Simulation summary

At the r2SCAN+rVV10 and r2SCAN level, Cd2HgMgSe4 (I-42m) (remark: signs depend on the cell's orientation) shows a piezoelectric strain coefficient (d14) of 11.7 pC/N and a piezoelectric strain coefficient (d36) of 11.1 pC/N.